DFT results

Compound  System  Theory  Remark  Result
(0001) face of alpha-quartz SiO2 bearing 9.7 geminal silanols per square nanometer  etch step (*O)SiCl3 + HF(g) → *OH + SiCl3F(g) (HF breaking the last Si-O back bond; once the site has reacted with 1 HCl), 1.44 nm² surface cell  HSE06-D3(BJ)//r²SCAN+rVV10  not checked against measurements  adsorption energy E_ads before reaction (negative = exothermic) -0.41 eV; energy of reaction for infinitely separated reactants and products -0.37 eV; reaction energy ΔE_r (free reactants to adsorbed products, desorption excluded) -0.87 eV; desorption energy of the gas-phase product 0.50 eV
Si(111) with a single hydrogen atom chemisorbed on each first-layer silicon atom  etch step (*Si)3Si• + CH3F(g) → (*Si)3SiF + CH3(g) (the dangling bond taking F from CH3F), 1.15 nm² surface cell  RPBE//r²SCAN+rVV10  not checked against measurements  adsorption energy E_ads before reaction (negative = exothermic) 0.11 eV; energy of reaction for infinitely separated reactants and products -0.76 eV; reaction energy ΔE_r (free reactants to adsorbed products, desorption excluded) -0.72 eV; desorption energy of the gas-phase product -0.04 eV
fluorinated (-111)-oriented slab of monoclinic HfO2 with 18.3 × 10¹⁴ fluorine atoms per cm²  ligand transfer F* + Zn(CH3)2 → CH3* + ZnF(CH3), which hands CH3 to a top Hf atom (originally bonded to 5 F and 3 O), 1.31 nm² surface cell  HSE06-D3(BJ)//r²SCAN+rVV10  not checked against measurements; the starting site has a lower form; the surface is metastable, as it has a lower form  E_ads before reaction (negative = bound) -0.51 eV; reaction energy at infinite separation of both reactants and products 1.13 eV; energy of the adsorbed products relative to the separated reactants, before desorption -0.71 eV; desorption energy (E_des) of the gas-phase product 1.84 eV
β-Si3N4(10-10) with 4.5 NH2 and 4.5 NH per nm²  etch step (*N)3Si(NH2) + HF(g) → (*N)2SiF(NH2) + *NH (HF breaking the Si-N back bond, with a neighbouring group of the surface as the proton's relay), 1.32 nm² cell  HSE06-D3(BJ)//r²SCAN+rVV10 with a ωB97M-V cluster correction  not checked against measurements  adsorption energy E_ads before reaction (negative = exothermic) -0.76 eV; relative energy of the product (separated reactants = 0) -0.38 eV
2×1-reconstructed clean Si(001)  reaction SiH3CH3(g) → SiH2CH3* + H* (dissociative adsorption; SiH2CH3 goes to the C atom and H to the Si atom) at the two atoms of one dimer (bare Si and bare C), 2.36 nm² surface cell  r²SCAN+rVV10  not checked against measurements  E_ads before reaction (negative = bound) -0.44 eV; product energy referenced to the separated reactants -2.31 eV
Si0.5Ge0.5(100)-(2×1), with one H on each dimer atom  etch step H2O2(g) → H2O (near the surface, with no covalent bond to it) + O (on the site's own Si and its neighbour Ge), with the surface's Si-Ge (the named bond) parted (the first reaction of H2O2 near the Si-Ge dimer bond of (*Ge)(*GeH)(*Si)SiH), at a site where one Si atom starts bonded to H at 1.49, Si at 2.36, Ge at 2.40, Ge at 2.45 Å, 1.22 nm² cell  HSE06-D3(BJ)//r²SCAN+rVV10 with a ωB97M-V cluster correction  not checked against measurements; one random arrangement of the alloy  E_ads before reaction (negative = bound) -0.24 eV; energy of reaction, separated reactants to product -4.83 eV
Cl-covered Ge(001)-2×1  reaction SiH4(g) + Cl* → H* + SiH3Cl(g) (exchange with a surface group; the two bonds swap partners) at a surface Sn atom next to Ge, 2.56 nm² cell  HSE06-D3(BJ)//r²SCAN+rVV10  not checked against measurements  E_ads before reaction (negative = bound) -0.23 eV; E_rxn (separated products vs. separated reactants) -0.05 eV; E(adsorbed products) − E(separated reactants), before desorption -0.23 eV; E_des of the gaseous product 0.18 eV
Ge(111) saturated with one H on every outermost Ge atom  reaction Ge-H* + SiMe3(NMe2) → Ge-SiMe3* + HNMe2 (ligand exchange on a hydrogen-ended surface), 1.25 nm² surface cell  HSE06-D3(BJ)//r²SCAN+rVV10  not checked against measurements  E_ads before reaction (negative = bound) -0.54 eV; E_rxn (separated products vs. separated reactants) -0.29 eV; E(adsorbed products) − E(separated reactants), before desorption -0.67 eV; E_des of the gaseous product 0.38 eV
W(110), with half a layer of O in threefold hollows (2×1)  etch step HCl(g) → Cl (on 3 W) + H (on 1 O) (HCl splitting its H-Cl bond, starting over W and O), 1.13 nm² surface cell  rev-vdW-DF2//r²SCAN+rVV10  not checked against measurements  E_ads before reaction (negative = bound) -0.28 eV; energy of reaction, separated reactants to product -1.03 eV
α-AlF3(01-12) with an added AlF3 monomer  ligand transfer F* + SiCl2(CH3)2 → Cl* + SiFCl(CH3)2, which hands Cl to the added Al atom (originally bonded to 5 F), 1.92 nm² surface cell  r²SCAN+rVV10  not checked against measurements  E_ads before reaction (negative = bound) -0.96 eV; reaction energy at infinite separation of both reactants and products -0.16 eV; energy of the adsorbed products relative to the separated reactants, before desorption -1.56 eV; desorption energy (E_des) of the gas-phase product 1.40 eV